1. CsGdSiS4 (P212121): r²SCAN+rVV10 formation energy -1.68 eV/atom
2. Ga2Ru4FeMn (#123): r2SCAN meta-GGA formation energy -0.28 eV/atom